According to r2SCAN+rVV10, BiScSe (P4/nmm) has an unscreened Drude plasma energy of 5.06 eV, a lowest unscreened intraband plasma energy over electric-field directions of 1.47 eV, a position of the lowest plasmon resonance of 17.05 eV, a −Re(ε)/Im(ε) at a wavelength of 633 nm of 0.23, a solar absorptivity of the opaque material of 46 % and a visible light transmission (VLT) through a 10 nm film of 44 %.
At the DFT-r2SCAN level, ScCo₂GeC (Cmcm) shows a first-neighbor distance r(Co–C) of 1.71 Å, a first-neighbor distance r(Co–Ge) of 2.32 Å and a first-neighbor distance r(Sc–C) of 2.48 Å.
According to DFT-r2SCAN, Rh5Cu2GaB2 (P4/mbm) has a mean atoms-in-molecules (AIM) basin volume for Rh of 15.0 Å^3, a mean atoms-in-molecules (AIM) basin volume for Cu of 11.3 Å^3, a mean atoms-in-molecules (AIM) basin volume for Ga of 10.8 Å^3 and a mean atoms-in-molecules (AIM) basin volume for B of 6.4 Å^3.
According to DFT-r2SCAN, ZrCuAs2 (I4/mmm) has a number of electrons in occupied 4p states per As atom of 3.7 and a centre of gravity of the occupied As 4p states with respect to the Fermi energy of -4.55 eV.
According to DFT-r2SCAN, BaMgIn (C2/m) has a plasma frequency ωp of 2.84 eV, a square root of the mean-square Fermi velocity of 3.58 ×10⁵ m/s, a ρ0 × λ of 23.4 ×10⁻¹⁶ Ω m², an ωp,min of 2.24 eV, a highest plasma frequency ωp in any direction of 3.13 eV and a ρ × λ (best axis) of 19.4 ×10⁻¹⁶ Ω m².
At the DFT-r2SCAN level, Sr₂IrPt₃Si₄ (P4̄m2) shows a 400–700 nm absorption cross section per volume of a sphere in water in the small-particle limit of 25 μm²/μm³ and a 700–1350 nm absorption cross section per volume of a sphere in water in the small-particle limit of 5.2 μm²/μm³.
According to DFT-r2SCAN, CaRhP2O7 (Imma) has a calculated electronic band gap of 0.0 eV.
According to r2SCAN+rVV10, C₁₅H₁₁F₃N₂O₂Pd (Cc) has a volume of 10 Å^3/atom.
According to DFT-r2SCAN, Ba₄SrBi₃O₁₂ (C2/m) has a mean atoms-in-molecules (AIM) basin volume for Ba of 24.1 Å^3, a mean atoms-in-molecules (AIM) basin volume for Sr of 15.1 Å^3, a mean atoms-in-molecules (AIM) basin volume for Bi of 13.2 Å^3 and a mean atoms-in-molecules (AIM) basin volume for O of 14.9 Å^3.
At the DFT-r2SCAN level, double perovskite Sr₂InSbO₆ shows a number of electrons in occupied 5s states per In atom of 0.5, a normalized first moment of the occupied In 5s projected density of states about the VBM of -5.27 eV, a number of electrons in occupied 5p states per In atom of 0.7, a normalized first moment of the occupied In 5p projected density of states about the VBM of -3.16 eV, a number of electrons in occupied 5s states per Sb atom of 0.7 and a normalized first moment of the occupied Sb 5s projected density of states about the VBM of -7.49 eV.
At the DFT-r2SCAN level, La₂Ga₃ (Cmce) shows a number of electrons in occupied 4p states per Ga atom of 2.1 and a centre of gravity of the occupied Ga 4p states with respect to the Fermi energy of -2.30 eV.
At the DFT-r2SCAN level, Ti₃WZn₂ (P4/mmm) shows a slope of ln(magnetic moment) vs. ln(volume) of 3.77 and a bulk modulus of 132 GPa.
At the DFT-r2SCAN level, CaAg₂RhF₈ (P2/m) shows a calculated full band gap of the gapped spin channel of 2.45 eV.
At the DFT-r2SCAN level, beta-Cu₅O₂(SeO₃)₂Cl₂ shows a ΔEf of -0.8 eV atom⁻¹.
According to r2SCAN+rVV10 shifted to the HSE06 gap, C8H8N2Br2 (C2/m) has a real part of the refractive index for E ∥ b at 589 nm of 1.60, a refractive index at 589 nm for light polarized almost perpendicular to the bc plane of 1.74 and a RI at 589 nm (9° from the c axis) of 1.89.
At the r2SCAN+rVV10 level, Cs₄PtH₆ (Im3̄m) shows a mean atoms-in-molecules (AIM) basin volume for Cs of 56.5 Å^3, a mean atoms-in-molecules (AIM) basin volume for Pt of 20.8 Å^3 and a mean atoms-in-molecules (AIM) basin volume for H of 12.5 Å^3.
According to r2SCAN+rVV10, La6AsP3Se2 (C2/m) has an average net Bader charge per La atom of 1.66 e, an average net Bader charge per As atom of -1.72 e, an average net Bader charge per P atom of -1.81 e and an average net Bader charge per Se atom of -1.40 e.
According to DFT-r2SCAN, Y₈GeP₃S₄ (R3̄m) has a mean atoms-in-molecules (AIM) basin volume for Y of 15.3 Å^3, a mean atoms-in-molecules (AIM) basin volume for Ge of 32.1 Å^3, a mean atoms-in-molecules (AIM) basin volume for P of 30.3 Å^3 and a mean atoms-in-molecules (AIM) basin volume for S of 28.5 Å^3.
According to r2SCAN+SOC, Tl₂SiS₃ (C2/m) has a valence-band spin splitting of 0.00 meV, a valence-band spin-splitting strength αv of 0.00 eV Å, a conduction band spin-splitting energy of 0.00 meV and a spin-splitting coefficient αCB of 0.00 eV Å.
At the DFT-r2SCAN level, NbFeGe (P6̄2m) shows a ρ × λ (worst axis) of 41.7 ×10⁻¹⁶ Ω m².
At the DFT-r2SCAN level, ScNbFe₄ (F4̄3m) shows a real part of the dielectric constant at a wavelength of 633 nm of -1.7 and an ε2 at 633 nm of 31.
At the DFT-r2SCAN level, ScHfRh₂ (Fm3̄m) (remark: elastically unstable) shows an elastic modulus c11 of 162 GPa, an elastic modulus c12 of 174 GPa and an elastic modulus c44 of 60.4 GPa.
At the r2SCAN+U level, Zn₂FeIrO₆ (P2₁/c) shows an iron site moment of 3.89 μ_B and an iridium site moment of -0.71 μ_B.
According to DFT-r2SCAN, Ba8ZnGa2 (C2/m) has a ρ × λ (worst axis) of 60.8 ×10⁻¹⁶ Ω m² and a current spin polarization of 30 %.
According to DFT-HSE06, KTbO₂ (R3̄m) (remark: 4f levels left out) has a calculated direct gap Eg^dir of 5.64 eV.
According to DFT-r2SCAN, Mn₃CoAl₄ (P4/mmm) has a first-neighbor distance r(Co–Al) of 2.44 Å and a first-neighbor distance r(Mn–Al) of 2.64 Å.
According to DFT-r2SCAN, Ca₃La₂Ir₂ (C2/m) has an imaginary part of the interband dielectric function at 0.5 eV of 55, an imaginary part of the interband dielectric function at 0.75 eV of 38, an imaginary part of the interband dielectric function at 1 eV of 31, an imaginary part of the interband dielectric function at 1.25 eV of 25, an imaginary part of the interband dielectric function at 1.5 eV of 20 and an imaginary part of the interband dielectric function at 2 eV of 12.
According to DFT-r2SCAN, Sc₇Cl₁₂ (R3) has a number of electrons in occupied 3d states per Sc atom of 1.7, a normalized first moment of the occupied Sc 3d projected density of states about the VBM of -2.43 eV, a number of electrons in occupied 3p states per Cl atom of 5.5 and a normalized first moment of the occupied Cl 3p projected density of states about the VBM of -5.55 eV.
At the DFT-r2SCAN level, CuAu₈Sn₂ (Immm) shows a number of electrons in occupied 3d states per Cu atom of 9.8, a centre of gravity of the occupied Cu 3d states with respect to the Fermi energy of -2.42 eV, a number of electrons in occupied 5d states per Au atom of 9.7, a centre of gravity of the occupied Au 5d states with respect to the Fermi energy of -4.54 eV, a number of electrons in occupied 5s states per Sn atom of 1.7 and a centre of gravity of the occupied Sn 5s states with respect to the Fermi energy of -7.16 eV.
According to DFT-r2SCAN, Pd₃Au₄Zn₂ (Immm) has a DOS at the Fermi level (SOC included) of 0.31 per eV per atom.
At the DFT-r2SCAN level, La₂Pd₅Au₅ (Pmmm) shows an imaginary part of the interband dielectric function at 0.5 eV of 30, an imaginary part of the interband dielectric function at 0.75 eV of 50, an imaginary part of the interband dielectric function at 1 eV of 41, an imaginary part of the interband dielectric function at 1.25 eV of 33, an imaginary part of the interband dielectric function at 1.5 eV of 29 and an imaginary part of the interband dielectric function at 2 eV of 22.
According to DFT-r2SCAN, TaNb₂Ir (P4₂/mmc) has a ρ × λ (worst axis) of 15.5 ×10⁻¹⁶ Ω m².